Calculated properties

crystal  space group  system  theory  remark  result
amorphous In-Ga-Zn oxide (In:Ga:Zn = 1:2:1)  -  O atom (bonded to 1 In, 1 Ga and 1 Zn at 1.86 to 2.12 Å), defect-free, quenched sample 4  r²SCAN with semicore states  such values missed their lab check; a learned potential made the glass  ¹⁷O quadrupole coupling constant (C_Q) 3.93 MHz
surface-bound N(CH3)2 on the Ni-terminated (100) plane of delta-phase Ni2Si (unit-cell axes b < a < c)  -  A = 1.05 nm²  rev-vdW-DF2  not checked against measurements  average formation energy ΔE_form per adsorbed species at 1.0 adsorbates/nm², with gaseous CH4, NH3 and H2 as references 0.96 eV; average formation energy ΔE_form per adsorbed species at 1.9 adsorbates/nm², with gaseous CH4, NH3 and H2 as references 0.99 eV; average formation energy ΔE_form per adsorbed species at 2.9 adsorbates/nm², with gaseous CH4, NH3 and H2 as references 1.11 eV; average formation energy ΔE_form per adsorbed species at 3.8 adsorbates/nm², with gaseous CH4, NH3 and H2 as references 1.20 eV; average formation energy ΔE_form per adsorbed species at 4.8 adsorbates/nm², with gaseous CH4, NH3 and H2 as references 1.40 eV; average formation energy ΔE_form per adsorbed species at 5.7 adsorbates/nm², with gaseous CH4, NH3 and H2 as references 1.65 eV
clean NiSi(010) facet (space group No. 62 in the Pnma setting, shortest lattice vector b)  -  reaction H2 → H* + H*, supercell area of 1.13 nm²  r²SCAN+rVV10  not checked against measurements; the slab has a lower form  reaction energy to the adsorbed products, relative to the separated reactants -0.15 eV
SnF4 adsorbed on α-cristobalite SiO2(101) with 4.9 single silanols per nm²  -  coverage 0.61 per nm², intact  r²SCAN+rVV10  this method missed its lab check  adsorption energy, defined as E(adsorbate/surface) − E(surface) − E(free adsorbate) -1.72 eV
amorphous InZnO_x (In/Zn = 1/3)  -  In atom (neighbours O at 2.07, 2.10, 2.21, 2.21 and 2.27 Å; nearest metal Zn at 3.37 Å; 4.42 Å from the defect) at an O vacancy (charge +1; the missing O was bonded to 2 In and 2 Zn; nearest metals In at 1.8 Å, In at 2.3 Å, Zn at 2.5 Å, Zn at 2.9 Å and Zn at 2.9 Å)  LAK on r²SCAN geometries  not checked against measurements; a learned potential made the glass; it may ionize in a larger cell; the isotropic part lacks core polarization; this form is never the stable one in HSE06  A_iso(¹¹⁵In) 55.7 MHz; A_min(¹¹⁵In) (hyperfine principal value of smallest magnitude) 55.2 MHz; ¹¹⁵In HFCC (intermediate-magnitude principal component) 55.6 MHz; ¹¹⁵In A-tensor principal value (largest by absolute value) 56.3 MHz
Cu  #225  Cu-site As at the energy barrier top for 1/2[1-10] shear on (110)  PBEsol on r²SCAN geometries  not checked against measurements  ΔE_seg (site adjacent to the fault plane, nearest position, negative = segregation favored) -0.398 eV
amorphous Ga2O3  -  O atom (of a hydroxyl; neighbours Ga at 1.87 Å (which has 4 O), Ga at 1.89 Å (4 O); H at 0.975 Å; 0.98 Å from the defect) at an O vacancy holding two H (charge +2; as one H on metal and a hydroxyl; the missing O was bonded to 3 Ga; nearest metals Ga at 1.8 Å, Ga at 1.9 Å, Ga at 2.4 Å, Ga at 3.1 Å and Ga at 3.5 Å)  HSE06 on r²SCAN geometries  such values missed their lab check; a learned potential made the glass; the sign means little, as η is near 1  ¹⁷O quadrupole coupling constant (C_Q) 5.69 MHz; quadrupolar asymmetry parameter η_Q 0.91
amorphous InGaO_x (In/Ga = 2/1)  -  O atom (bonded to 4 In; 3.77 Å from the defect) at an O vacancy (charge +2; the missing O was bonded to 2 In and 1 Ga; nearest metals Ga at 1.8 Å, In at 2.5 Å, In at 2.6 Å, In at 2.9 Å and In at 3.4 Å)  r²SCAN  such values missed their lab check; a learned potential made the glass; includes a lasting rearrangement of the glass  ¹⁷O quadrupole coupling constant (C_Q) 3.04 MHz; quadrupolar asymmetry parameter η_Q 0.51
MoS2 (bottom)/MoS2 (middle)/WS2 (top) in AbA CaC AbA registry  -  stacking written from the bottom layer up, anion sites capitalized, lattice mismatch fully accommodated by strain  optB86b-vdW  not checked against measurements  vdW gap d_vdW between layers 1 and 2 from the bottom (atomic plane to atomic plane) 3.037 Å; vdW gap d_vdW between layers 2 and 3 from the bottom (atomic plane to atomic plane) 3.058 Å
uncovered (0001) face of ruthenium  -  Ta atom (bonded to 5 Cl, and to 3 Ru of the surface) of intact adsorbed TaCl5, adsorbed at an areal density of 0.99/nm²  PBEsol ΔSCF on r²SCAN+rVV10 geometries  its lab check passed, but had no case like this; its calibration, in a metal, may not carry over; less sure for a transition metal in a compound  E_B(Ta 4f7/2) (E_F = 0, calibrated to one experimental line) 23.79 eV
gaseous ZrF3  -  10 Pa diluted in 100 Pa N2  unimolecular rate theory on r²SCAN-D4//PBE0-D3(BJ)  the same calculation in ωB97M-V missed its lab check on main-group rates; a ground state's spin is unsure  log10 of the upper limit to the total single-step unimolecular decomposition rate in s⁻¹ at 100 °C -78.5; log10 of the upper limit to the total single-step unimolecular decomposition rate in s⁻¹ at 200 °C -59.0; log10 of the upper limit to the total single-step unimolecular decomposition rate in s⁻¹ at 300 °C -46.4; log10 of the upper limit to the total single-step unimolecular decomposition rate in s⁻¹ at 400 °C -37.6
fluorinated hexagonal wurtzite (P6_3mc) ZnO(10-10) with 11.9 F/nm²  -  reaction Zn* + 2 F* + 2 Hdmae(g) → Zn vacancy + Zn(dmae)2(g) + 2 HF(g) (dmae = 2-dimethylaminoethoxide) at a top Zn atom (originally bonded to 4 F and 1 O), cell area 1.34 nm²  r²SCAN+rVV10  this method missed its lab check on which materials etch; the surface is metastable, as it has a lower form  total reaction energy per atom removed 2.32 eV
Ti(0001) whose terrace holds 3.4 Br atoms per nm²  -  etch step *TiBr + *Br → TiBr2(g) (the Ti is an adatom, and takes Br from the terrace), cell area 1.19 nm²  r²SCAN+rVV10  r2SCAN+rVV10's magnetism here may be an artefact; the open-shell product is less sure  zero-point contribution to ΔE_rxn to the separated products -0.04 eV
clean (111) facet of Pt  -  tetrakis(ethylmethylamido)hafnium adsorbed, supercell area of 1.07 nm²  rev-vdW-DF2//r²SCAN+rVV10  this method missed its lab check on desorption; crowded by its periodic images; its electronic state is in doubt  energy of molecular adsorption, with negative values meaning bound -3.41 eV
reaction Co(CO)4(g) + 2 SiH4(g) → CoSi2(s) + 4 CO(g) + 4 H2(g)  -  -  r²SCAN+rVV10//rev-vdW-DF2  this method missed its lab check, putting depositions too far uphill  reaction energy from total electronic energies 0.83 eV; reaction free energy at 200 °C with each gas at 1 bar -2.26 eV; reaction free energy at 300 °C with each gas at 1 bar -2.84 eV; reaction free energy at 400 °C with each gas at 1 bar -3.43 eV
diamond cubic Si  Fd-3m  Re on Si's site, net spin 1 μB at charge 0 and 0 μB at charge -1  r²SCAN  such energies were too low in their lab check  vertical photoluminescence energy for electron capture at charge 0 0.52 eV; vertical photoionization energy for electron emission from charge state -1 0.61 eV; vertical photoluminescence energy for hole capture at charge -1 0.17 eV; E_opt (vertical), hole photoionization to the valence band from charge 0 0.26 eV
Zn and Zr co-doped wurtzite AlN (8.33% and 8.33% of cation sites, respectively)  -  (0001) thin film under +1% biaxial strain, one quasirandom Al40Zn4Zr4N48 supercell  GGA-PBEsol  not checked against measurements  piezoelectrically stiffened longitudinal sound velocity along the c axis 9.10 km s⁻¹
ZnF2(110) carrying one additional ZnF2 formula unit  -  reaction Zn(acac)* + F* → ZnF(acac)(g) at the added Zn atom (originally bonded to 5 F), cell area 1.65 nm²  r²SCAN+rVV10  not checked against measurements  E_des of the etch product 2.95 eV
MeSH adsorbed on diamond(100)-(2×1), with one H on each dimer atom  -  coverage 0.99 per nm², intact  ωB97M-V//r²SCAN+rVV10  not checked against measurements  adsorption energy, defined as E(adsorbate/surface) − E(surface) − E(free adsorbate) -0.29 eV
gas-phase dissociative electron attachment e⁻ + SiMe(OMe) → Si(OMe)⁻ + CH3  -  -  B2GP-PLYP-D3(BJ)//ωB97X-D3(BJ)  not checked against measurements  thermodynamic energy threshold E_thr at 0 K 2.68 eV
wurtzite GaN  #186  vacancy-mediated hafnium diffusion on the gallium sublattice, path: the lowest for long-range travel within one plane, charge -2  GGA-PBEsol  a rival form or path lies close; not checked against measurements  ΔP_min, lowest principal value of the transition-state elastic dipole tensor less the orientational average of the ground-state one (P > 0 for expansion) -11.2 eV; ΔP_2 (ΔP_1 ≤ ΔP_2 ≤ ΔP_3), principal values of the saddle-point elastic dipole minus the orientation-averaged ground-state dipole, positive = expansive 3.0 eV; ΔP_max, largest principal elastic dipole of the transition state after subtracting the orientation-averaged ground-state dipole (positive for dilatation of the crystal) 10.2 eV
gallium acetylacetonate Ga(acac)3 on hydroxylated α-Al2O3(0001) with 15.3 bridging OH per nm²  -  not dissociated, surface concentration 0.73E14 cm-2  RPBE-D3//r²SCAN+rVV10  not checked against measurements  adsorption energy, defined as E(adsorbate/surface) − E(surface) − E(free adsorbate) -1.06 eV
extra H atom at an interstitial site near the amorphous ZrO2/amorphous Al2O3 interface  -  z = 2.8 Å into a-ZrO2 (z = 0 at interface 1), nearest bonded atoms 1 O at q = +1 and 2 Zr at q = -1  TASK  one site in one model; shallow levels aren't counted; its depth differs with its charge  q(E_F = E_VBM), a-ZrO2 1 e; stable charge state with the Fermi level at the conduction band minimum of a-ZrO2 -1 e
single Al atom on suspended pristine graphene, 4% biaxial tension applied  -  -  rev-vdW-DF2 on r²SCAN+rVV10 geometries  not checked against measurements  energy barrier for passing through the monolayer from the landing site 7.47 eV
H2O adsorbate on the silicon-terminated (111) face of TiSi2 in the C54 structure  -  -  r²SCAN+rVV10//rev-vdW-DF2  the same calculation in rev-vdW-DF2 missed its lab check  energy of adsorption (negative = exothermic) -0.42 eV
first intermediate in the aqueous cleavage of the Si-H bond of Si(GeH3)2(OH)-H (a cluster model of SiGe) by OH⁻  -  3 further explicit waters, etchant at 1 mol/L, associative path; at this point: adduct  ωB97M-V/SMD//B3LYP-D4  -  Si-H Wiberg bond order (bond to the leaving group) 0.85; partial charge on the central Si from IAO population analysis 1.01 e; IAO-derived partial atomic charge on the H being displaced -0.20 e
gaseous MoCl(OH)⁻  -  sextet, anion of: chloro(hydroxo)molybdenum  PBE0-D3(BJ)//ωB97X-D3(BJ)  -  E_el(quartet) − E_el(sextet) 0.60 eV
isolated neutral F–Ir atom pair  -  μ < 0 if Ir is δ−, lowest-energy electronic solution found  scalar-relativistic r²SCAN  -  dipole moment with the atoms 0.5 Å apart -4.04 D; dipole moment with the atoms 0.6 Å apart -2.57 D; dipole moment with the atoms 0.7 Å apart -2.22 D; dipole moment with the atoms 0.8 Å apart -2.60 D; dipole moment with the atoms 0.9 Å apart -3.33 D; dipole moment with the atoms 1 Å apart -3.55 D
a free-standing (110) film of 6 cation layers cut from tetragonal (P42/nmc) HfO2  -  indexed on a 3.6 × 3.6 × 5.2 Å cell, with 2 × (O added as a peroxide) on each face per 26 Å² cell  r²SCAN+rVV10  not checked against measurements; the bare film was held to its symmetry  surface peroxide formation energy E_f per extra O atom (bare slab reference, O2 reservoir, negative if favorable) -0.218 eV; ionisation potential shift relative to the clean slab (measured from the bulk valence band maximum, averaged over the two faces) 0.19 eV
clean (110) face of AlAs  -  reaction N (adatom) + As (top layer) → N (top layer) + As (adatom) (an adatom's exchange into the top layer), surface supercell of 1.36 nm²  transition-state theory on HSE06-D3(BJ)//r²SCAN+rVV10  not checked against measurements; a lower path may exist  log k (base 10, s⁻¹), 400 °C 10.7; log k (base 10, s⁻¹), 550 °C 11.1; log k (base 10, s⁻¹), 700 °C 11.3
Al2Ca  Fd-3m  off-center Cl on Al's site  RPBE  not checked against measurements  formation energy relative to the most stable Cl site in the extreme Al-rich limit, where a native defect has zero formation energy 0.68 eV; formation energy relative to the most stable Cl site in the extreme Ca-rich limit, where a native defect has zero formation energy 0.00 eV; ΔE_f relative to the most stable Cl site (midpoint chemical potentials) 0.00 eV
Cu5Sn2Te7  #5  r2SCAN-relaxed structure, b < c < a  PBEsol + Boltzmann transport with a constant mean free path  not checked against measurements; without dispersion, so weakly bound layers or chains may lie too far apart  transverse orbital magnetoresistance ratio averaged over three axes for field times mean free path of 100 T nm 2.6 %; transverse orbital magnetoresistance ratio averaged over three axes for field times mean free path of 1000 T nm 54 %; three-axis-averaged longitudinal orbital magnetoresistance at Bλ = 100 T·nm 1.7 %; three-axis-averaged longitudinal orbital magnetoresistance at Bλ = 1000 T·nm 29 %